bare, unpassivated (0001) surface of the α polymorph of Al$_2$O$_3$, surface Al atom (bonded to 6 O; 0.7 Å below the adsorbate-free surface's top heavy atom) beside reacted SiMe2Cl2 (split into C2H6ClSi (on O) and Cl (on Al)), θ = 0.73 nm⁻² / PBEsol ΔSCF on r2SCAN+rVV10 geometries (remark: its lab check passed, but had no case like this; its calibration, in a metal, may not carry over; other products may be lower) / core-level Al 2p3/2 binding energy (from the vacuum level of the adsorbate-free surface, calibrated to one measured line) 78.54 eV